First-principles data

hexagonal BaRu3Ni2 (space group P6/mmm, #191) by r²SCAN -> incompressibility 156 GPa
trigonal HfV2SiC4 (space group P3m1, #156), under 8 GPa pressure by GGA-PBEsol -> atomic volume 11.4 Å³ per atom
tetragonal Y2CuO4 (space group I4/mmm, #139) by MACE-MPA-0 (machine-learned potential) -> modulus of rigidity (Hill average) 56.57 GPa, Young's modulus E in the Hill approximation 150.8 GPa, elastic stiffness constant C11 273.9 GPa, elastic stiffness constant C12 147.6 GPa, elastic stiffness constant C13 69.64 GPa, elastic stiffness constant C33 246.9 GPa
C6H18SSi2 (space group C2/c), at 4 GPa by r2SCAN+D3(BJ) (remark: doubtful) -> hole eff. mass (directional harmonic avg.) 3.100 mₑ
monoclinic Cr2MoTe6 (space group C2/m, #12) by r2SCAN+rVV10 (remark: doubtful) -> net magnetic moment μ 0.43 Bohr magnetons per atom
orthorhombic BaSn3S4 (space group Cmmm, #65) by r²SCAN -> modulus of rigidity (Hill average) 26.81 GPa, Young's modulus E in the Hill approximation 69.05 GPa, VRH Poisson's ratio 0.288, longitudinal sound speed in the polycrystalline material 4.326 km/s, shear sound speed (polycrystalline) 2.362 km/s
tetragonal MnCoLi2 (space group P4/mmm, #123) by PET-OMat-S (machine-learned potential) -> lowest optical-branch frequency at the BZ center (negative for an imaginary mode) 142.8 cm⁻¹
triclinic C12H36Cl12O6S6Tc3 (space group P-1, #2) by vdW-DF-cx (remark: doubtful) -> electron effective mass 8.75 mₑ
tetragonal Fe5Pt4Ni (space group P4/mmm, #123) by HSE -> E_f -0.47 eV per atom
monoclinic CdBi2O4 (space group C2/m, #12) by HISS -> calculated direct gap Eg,dir 3.545 eV, hole eff. mass (directional harmonic avg.) 0.931 mₑ
orthorhombic SnAl2GeP4 (space group Amm2, #38), ordering with Amm2 symmetry, 0% of pairs unlike by HSE (remark: doubtful: it includes the strain energy of another functional's geometry) -> E_f -0.20 eV per atom
Y2TaNbO8 (space group P2), on the lattice of In2TaNbO8 by DD-RSH-CAM -> calculated bandgap energy 6.46 eV
tetragonal LiNbIrAl (space group P4/nmm, #129) by PET-OMat-S (machine-learned potential) -> E − E(F-43m ordering) 193.6 meV/atom
cubic Ga4As3N (space group Pm-3m, #221) by BEEF-vdW -> E_f 0.34 eV per atom
BaAuSeF (space group P4/nmm), on the lattice of BaAgSeF by GGA-PBEsol -> hole eff. mass (directional harmonic avg.) 0.404 mₑ, elastic stiffness constant C11 103.3 GPa, elastic stiffness constant C12 33.11 GPa, elastic stiffness constant C13 46.87 GPa, elastic stiffness constant C33 65.73 GPa
tetragonal Mn2Fe5Pd (space group P4mm, #99) by GGA-PBEsol -> atomic volume 11.5 Å³ per atom